Calculated properties

crystal & space group & system & method & remark & result \\
\hline
Cs$_{3}$Ag$_{2}$I & P4/mmm & - & r²SCAN & - & highest zone-centre vibration of the computed cell 71.39 cm⁻¹ \\
CsRbCd$_{2}$P$_{2}$ & P4mm & - & GGA-PBEsol & - & highest zone-centre vibration of the computed cell 247.1 cm⁻¹ \\
La2C2N4IBr & Pm & - & r²SCAN & - & highest zone-centre vibration of the computed cell 2031 cm⁻¹; energy of mixing from LaCN2Br and LaCN2I in the P21/m structure 5.716 meV/atom \\
VTlF$_{3}$ & Pm-3m & - & GGA-PBEsol & doubtful: two programs disagree under PBEsol & highest zone-centre vibration of the computed cell 482.8 cm⁻¹ \\
MgCd$_{3}$SeTe$_{3}$ & C2 & on the lattice of MgMn3SeTe3 & PET-OMat-S (machine-learned potential) & doubtful & highest zone-centre vibration of the computed cell 290.3 cm⁻¹ \\
Ga4Bi3Sb & P-43m & - & PET-MAD-S 1.6 (machine-learned potential) & - & highest zone-centre vibration of the computed cell 196.6 cm⁻¹; energy of mixing from GaSb and GaBi in the F-43m structure 7.201 meV/atom \\
LaYMo2N6 & Pm & - & r²SCAN & - & highest zone-centre vibration of the computed cell 943.8 cm⁻¹ \\
MgCdZnS3 & Cm & - & r²SCAN & - & highest zone-centre vibration of the computed cell 351.5 cm⁻¹ \\